Formula; Space group; Theory; Bulk modulus [GPa]
cubic Zn6Hf6N; Fd-3m; DFT-r2SCAN; 124
tetragonal AlZnPt2; P4/mmm; DFT-r2SCAN; 198